DFT results

formula	space group	case	functional	remark	equilibrium E_a for Ni-vacancy-assisted diffusion from the ground-state site, Ni-rich [eV]	activation energy for Ni-vacancy-mediated diffusion at equilibrium under Si-rich conditions, referenced to the most stable site [eV]
cubic NiSi2	Fm-3m	Ti solute, rich limits set by the pure elements or spontaneous vacancies, ignoring other compounds	RPBE on r2SCAN geometries	the same calculation in r2SCAN missed its lab check; this route is in doubt	6.17	3.83